Simulation summary

InGaZnO4 with an amorphous structure, O atom (bonded to 1 In, 2 Ga and 1 Zn; 3.09 Å from the defect) at an O vacancy (charge 0; the missing O was bonded to 2 Ga and 1 Zn; nearest metals Ga at 1.6 Å, Ga at 1.6 Å, Zn at 2.0 Å, Zn at 3.8 Å and In at 3.8 Å) / r2SCAN (remark: such values missed their lab check; a learned potential made the glass) / quadrupole coupling C_Q of ¹⁷O: 2.97 MHz / field-gradient asymmetry η: 0.61